Relaxed structures from a DFT study of the gas-phase protolysis Zr(N(CH3)2)4 + HI → Zr(N(CH3)2)3I + HN(CH3)2

They can include metastable forms and fragments. Learned potentials proposed many of the starting structures.

A free molecule (6 C, 18 H, 1 I, 3 N and 1 Zr atoms, singlet), relaxed in ωB97X-D3(BJ):
29
pbc="F F F"
Zr -0.506 0.306 -0.344
C -0.999 -0.272 2.769
H -0.987 -1.327 2.455
H -0.223 -0.143 3.548
H -1.98 -0.064 3.238
N -0.759 0.589 1.633
C -0.767 2.006 1.952
H -1.738 2.331 2.371
H -0.6 2.611 1.039
H 0.03 2.275 2.671
C 2.311 1.827 -0.238
H 2.082 1.932 0.834
H 3.289 1.315 -0.325
H 2.428 2.842 -0.666
N 1.264 1.086 -0.902
C 1.477 0.906 -2.328
H 0.632 0.35 -2.781
H 1.541 1.872 -2.862
H 2.398 0.328 -2.54
C -1.781 -2.262 -0.349
H -2.443 -1.5 0.11
H -1.651 -3.071 0.396
H -2.329 -2.672 -1.218
N -0.512 -1.668 -0.735
C 0.402 -2.591 -1.369
H -0.032 -3.028 -2.289
H 0.664 -3.429 -0.694
H 1.335 -2.075 -1.641
I -2.547 1.527 -1.734

The products' complex (8 C, 25 H, 1 I, 4 N and 1 Zr atoms, singlet), relaxed in ωB97X-D3(BJ):
39
pbc="F F F"
Zr -0.346 0.481 0.196
C 0.236 1.946 2.721
H 0.506 2.615 1.885
H 1.119 1.871 3.386
H -0.575 2.447 3.284
N -0.17 0.643 2.226
C -0.472 -0.274 3.301
H -1.321 0.078 3.921
H 0.395 -0.402 3.98
H -0.731 -1.264 2.899
C 0.124 -2.659 0.208
H -0.154 -3.392 -0.576
H 0.104 -3.195 1.178
H 1.165 -2.349 0.02
N -0.746 -1.509 0.209
C -2.134 -1.81 0.497
H -2.26 -2.317 1.473
H -2.73 -0.878 0.539
H -2.598 -2.455 -0.276
C 1.901 2.1 -1.184
H 2.623 1.784 -1.965
H 1 2.484 -1.691
H 2.355 2.96 -0.652
N 1.566 1.025 -0.275
C 2.704 0.57 0.497
H 3.491 0.133 -0.149
H 2.393 -0.203 1.219
H 3.167 1.394 1.075
C -2.04 -0.246 -2.63
H -2.828 0.358 -2.161
H -2.206 -0.276 -3.722
H -2.093 -1.271 -2.24
N -0.723 0.316 -2.293
C 0.351 -0.462 -2.928
H 0.204 -0.556 -4.019
H 1.322 0.006 -2.726
H 0.358 -1.469 -2.487
I -2.259 2.504 -0.107
H -0.696 1.272 -2.636
